Calculated properties

[vdW-DF-cx] ZrTiN2 (P4/mmm): electronic DOS in a window of about ±0.2 eV centered on the Fermi energy = 0.410 states/eV per atom, average Fermi velocity = 7.415 10⁵ m/s
[revTPSS] Ti5C2N3 (I4/mmm), on the lattice of Hf5C2N3: electronic DOS in a window of about ±0.2 eV centered on the Fermi energy = 0.459 states/eV per atom
[LAK] TiTa2C3 (P-3m1): electronic DOS in a window of about ±0.2 eV centered on the Fermi energy = 0.286 states/eV per atom
[r2SCAN meta-GGA] TiTaSiGe (Pmmn), +2.4% biaxial strain in the (100) plane: electronic DOS in a window of about ±0.2 eV centered on the Fermi energy = 0.411 states/eV per atom, energy difference ΔE with respect to the unstrained lattice = 12.26 meV per atom, average of the two in-plane principal stresses (tension taken as positive) = 5.052 GPa
[r2SCAN meta-GGA] bismuth ferrite (R3c), spins ferromagnetic: electronic DOS in a window of about ±0.2 eV centered on the Fermi energy = 0.281 states/eV per atom, spin polarisation of the electronic states near the Fermi level = -24.27 %, largest local magnetic moment (spin contribution) = 4.041 μB; vs lab value: BiFeO3 (R3c): ordered moment 3.8 μB (for Fe, approximate)
[LDA (VWN)] CuGeAs (F-43m): electronic DOS in a window of about ±0.2 eV centered on the Fermi energy = 0.227 states/eV per atom, average Fermi velocity = 5.277 10⁵ m/s
[r2SCAN meta-GGA] Ru2N (R-3m), +1.8% shear strain between [0001] and [1-100]: electronic DOS in a window of about ±0.2 eV centered on the Fermi energy = 1.048 states/eV per atom, average Fermi velocity = 4.353 10⁵ m/s, energy difference ΔE with respect to the unstrained lattice = 0.526 meV per atom, τ = 0.848 GPa
[r2SCAN meta-GGA] rock-salt boron phosphide: electronic DOS in a window of about ±0.2 eV centered on the Fermi energy = 0.340 states/eV per atom, average Fermi velocity = 12.08 10⁵ m/s
[vdW-DF-cx] Pb2NbSnO6 (Pmm2): electronic DOS in a window of about ±0.2 eV centered on the Fermi energy = 0.129 states/eV per atom
[DFT (PBE)] SiGa (I-4m2): electronic DOS in a window of about ±0.2 eV centered on the Fermi energy = 0.437 states/eV per atom, average Fermi velocity = 11.44 10⁵ m/s
[DFT-LDA] NbTi3Si4 (Pmmm): electronic DOS in a window of about ±0.2 eV centered on the Fermi energy = 0.624 states/eV per atom
[DFT-LDA] Ta5As4 (I4/m), on the lattice of Mo5As4: electronic DOS in a window of about ±0.2 eV centered on the Fermi energy = 0.302 states/eV per atom